First-principles data

transition-state theory on rev-vdW-DF2//r2SCAN+rVV10 gives HfCl4 adsorbed on a full inhibitor layer of imidazole (bound by imidazole + OH* → C3H3N2* + H2O; 3.3 per nm²) on amorphous HfO2 with 6.7 OH per nm² (1.19 nm² cell) (remark: not checked against measurements; one patch of a glass that a learned potential made; with estimated vibrations) an Arrhenius E_des for intact molecular desorption at 250 °C of 1.92 eV, a log10 of the rate constant for non-dissociative desorption in s⁻¹ at 150 °C of -4.3, a log10 of the rate constant for non-dissociative desorption in s⁻¹ at 250 °C of 0.0 and a log10 of the rate constant for non-dissociative desorption in s⁻¹ at 350 °C of 3.0.

transition-state theory on optB88-vdW//r2SCAN+rVV10 gives the reaction CoCp2 → Co(C5H5)* + C5H5* (CoCp2 = bis(cyclopentadienyl)cobalt) at a full inhibitor layer of acetic acid (bound by AcOH → C2H3O2* + ½ H2; 7.6 per nm²) on bare Ru(0001) (1.57 nm² cell, gas at 10 Pa) (remark: not checked against measurements; an inhibitor lifts off the surface, over an unknown barrier; from a constrained structure, not a true saddle; includes a rearrangement of the surface; the final products' energy is unknown; the inhibitors move aside, over an unknown barrier; with estimated vibrations) a lg(r_net / s⁻¹) per site, competing pathways excluded, T = 150 °C of -53.5, a lg(r_net / s⁻¹) per site, competing pathways excluded, T = 250 °C of -43.5 and a lg(r_net / s⁻¹) per site, competing pathways excluded, T = 350 °C of -36.7.

transition-state theory on r2SCAN+rVV10 gives the reaction Mo(NtBu)2(NMe2)2 → Mo(NtBu)2(NMe2)* + NMe2* (Mo(NtBu)2(NMe2)2 = bis(tert-butylimido)bis(dimethylamido)molybdenum) at a full inhibitor layer of aniline (bound by aniline → C6H6N* + ½ H2; 2.7 per nm²) on clean (110) facet of W (1.48 nm² periodic slab, gas held at 10 Pa) (remark: not checked against measurements; with estimated vibrations) a lg(r_net / s⁻¹) per site, competing pathways excluded, T = 150 °C of -23.9, a lg(r_net / s⁻¹) per site, competing pathways excluded, T = 250 °C of -20.6 and a lg(r_net / s⁻¹) per site, competing pathways excluded, T = 350 °C of -18.3.

transition-state theory on optB88-vdW//r2SCAN+rVV10 predicts that Mo(CO)6 adsorbed on a full inhibitor layer of butanal (bound by butanal → C4H7O* + ½ H2; 5.6 per nm²), less one molecule per cell, on bare TiN(100) (1.78 nm² cell, gas at 10 Pa) (remark: not checked against measurements; with estimated vibrations) has a log10 of the fractional coverage of physisorbed or chemisorbed intact molecules in equilibrium with the gas at 250 °C, not counting reactions of -7.0.

optB88-vdW//r2SCAN+rVV10 gives the reaction Mo(PhEt)2 → Mo(PhEt)* + PhEt* (Mo(PhEt)2 = bis(ethylbenzene)molybdenum) on clean (111) facet of Cu (surface cell area 1.48 nm²) (remark: r2SCAN+rVV10 missed its lab check on barriers; a structure isn't fully relaxed; the path was followed in a higher electronic state; the saddle covers only part of the step) a transition-state energy relative to the separated reactants of -0.01 eV.

r2SCAN+rVV10 predicts that the reaction O-[C3H9Si]* + SiH2I2 → O-SiH2I* + [C3H9Si]I at a full inhibitor layer of (dimethylamino)trimethylsilane (bound by SiMe3(NMe2) + H* → SiC3H9* + C2H7N; 2.8 per nm²) on OH-terminated amorphous SiO2 (4.1 OH nm⁻²) (surface cell area 1.45 nm²) (remark: one patch of a glass that a learned potential made; the slab has a lower form) has a shorter reacting Si-I distance at the transition state of 2.56 Å, a longer reacting Si-I distance at the transition state of 2.93 Å, a shorter reacting Si-O distance at the transition state of 1.82 Å and a longer reacting Si-O distance at the transition state of 2.37 Å.